[HSE06 ΔSCF on r2SCAN+rVV10 geometries] clean β-Ga₂O₃(010) slab, surface Ga atom (bonded to 3 O, and to O of the adsorbate; 0.1 Å above the adsorbate-free surface's top heavy atom) beside intact adsorbed hexafluoroacetylacetone (enol), coverage 0.73 per nm² (remark: its lab check passed, but had no case like this; the surface is metastable, as it has a lower form; its calibration, in a metal, may not carry over; at best metastable, as a reacted form is lower; a bond of the surface opens): Ga 2p3/2 core ionization energy (relative to the vacuum level of the surface with no adsorbate, calibrated using one experimental peak) = 1123.68 eV